r²SCAN+D3(BJ) run on CdAg2Li [#225], (110) slab, film thickness 9.4 Å (remark: doubtful) finished: DOS within ~0.2 eV of E_F = 0.388 states/eV per atom
PBEsol run on LaCrGe3 [P63/mmc], W substituting for Cr, 25% W finished: unit-cell parameter a = 6.152 Å, unit-cell parameter c = 5.703 Å, ⟨d⟩ from the doped site to its 6 NNs = 2.557 Å, volumetric strain based on volume per atom = 1.795 %
MACE-MPA-0 (machine-learned potential) run on CdGdCsTe3 [#63], neutral vacant Te site (3-fold site), vs. pure elements, 36 atoms/cell finished: defect formation energy = 2.3 eV
LDA run on CdI2-type platinum(IV) selenide finished: DOS within ~0.2 eV of E_F = 0.252 states/eV per atom, Fermi-surface average of v_F = 4.860 10⁵ m/s
PBEsol run on cubic spinel cadmium indium oxide finished: electron band mass = 0.14 m_0
PBE run on TiZrHf2N4 [#10], Sn-for-Ti substitution, 1 in every 4 substituted finished: unit-cell parameter a = 5.543 Å, lattice parameter b = 3.227 Å, unit-cell parameter c = 5.557 Å, ⟨d⟩ from the doped site to its 6 NNs = 2.355 Å, volumetric strain based on volume per atom = 3.100 %
PBE run on Ti3ZrSi4 [#6], Na-for-Zr substitution, at a (100) biaxial strain of -2.4% (ordered structure's axes), site fraction 1/4 finished: ΔE_sub = 3.4 eV
PBEsol run on ZnSiSb2 [R3m], (11-20) surface, 6.4 Å film finished: surface formation energy = 0.4 J/m^2
HSE06 run on Sn2ZrHfBa4O12 [#139] finished: computed bandgap = 3.5 eV
LDA run on B2NP [#160], (11-20) slab, film thickness 5.8 Å finished: surface formation energy = 0.4 J/m^2
PBE run on CrTiO4 [#65] finished: DOS within ~0.4 eV of E_F = 0.316 states/eV per atom, spin polarization near E_F = 99.94 %, maximum site-projected spin moment = 2.062 μB
LDA (VWN) run on Au2La [#191], (10-11) slab, film thickness 10.8 Å finished: DOS within ~0.2 eV of E_F = 0.786 states/eV per atom
r²SCAN run on ZrGe2Si3O12 [#1] (remark: doubtful: the cell and its end members may not have kept one structure) finished: ΔH_mix relative to GeSiO4 (P2) and ZrSiO4 (P2) = 2.359 meV atom⁻¹
optB86b-vdW run on V2Si3C5 [#156] finished: DOS within ~0.4 eV of E_F = 0.400 states/eV per atom, spin polarization near E_F = 0.84 %, maximum site-projected spin moment = 0.019 μB
PBE run on Ga4CaBaP4 [#164] finished: volume per atom = 23 Å³ per atom
PBEsol run on Ba2OS [#166], (11-20) slab, film thickness 8.3 Å finished: ⟨d_NN⟩ = 2.608 Å, z_max − z_min of the slab's atomic positions = 7.122 Å, minimum atomic pair distance r_min = 2.448 Å
PBE run on Co6TiSi3Ge3 [#156] finished: net magnetization = 0.0 μB/atom
revPBE+D3(BJ) run on Bi2Ca [#63], (001) slab, film thickness 11.3 Å finished: work function Φ = 3.7 eV
PW91 run on CoFe2O4 [Fd-3m] finished: DOS within ~0.4 eV of E_F = 0.715 states/eV per atom, spin polarization near E_F = -93.60 %, maximum site-projected spin moment = 2.188 μB
PBEsol run on Cd2TeSe [#21], neutral vacant Cd site, 32-atom supercell under -3.6% (110) biaxial strain ({100} of the parent cubic lattice) finished: mean radial displacement of the defect's first coordination shell (positive outward) = -0.315 Å, largest displacement of a host atom = 0.436 Å
LDA run on chromium silicon tritelluride (CrSiTe3), neutral Si-on-Cr antisite defect in a sheet, 30-site supercell (remark: doubtful: the moment doesn't fit the electron count, so bands are partly filled on this k-mesh) finished: computed HOMO-LUMO energy gap ΔE_HL = 0.000 eV
MACE-MPA-0 (machine-learned potential) run on TiIn3O6 [R3] finished: modulus of rigidity (Hill average) = 51.50 GPa, isotropic Young's modulus in the Voigt–Reuss–Hill (VRH) scheme = 137.9 GPa, max. Γ phonon freq. (computed cell) = 486.9 cm-1, ΔH_mix relative to Ti2O3 (R-3c) and In2O3 (R-3c) = 35.27 meV atom⁻¹, Poisson's ratio (Hill) = 0.339, longitudinal sound velocity v_l (polycrystalline) = 5.743 km s⁻¹
PW91 run on W6Mo [R-3], (11-20) surface, 11.9 Å film finished: work function Φ = 4.0 eV
PBE+D3 run on wurtzite aluminium phosphide, (10-10) slab, film thickness 10.0 Å finished: conduction band minimum below the vacuum level = 3.8 eV